Computed values

Q: What does DD-RSH-CAM give for Ag4Te11SI4 (space group P1, No. 1) (near configuration)?
A: The calculated largest energy gap near the Fermi level is 1.893 eV and the calculated E_LUMO − E_HOMO is 1.893 eV.

Q: What does r²SCAN+rVV10 give for the MgPbSe2(11-20) surface (space group R3m, No. 160) (8.0 Å thick layer)?
A: The IP is 5.03 eV.

Task: estimate the DFT (PBEsol) result for the KNaC2(010) surface (space group Pnma, No. 62) (5.4 Å thick layer).
Answer: conduction band minimum below the vacuum level 0.91 eV

Q: What does PET-OMat-S (machine-learned potential) give for the point defect Hf(U) in U3As4 (space group I-43d, No. 220) (substituted fraction x = 1/12)?
A: The substitution energy is -0.07 eV.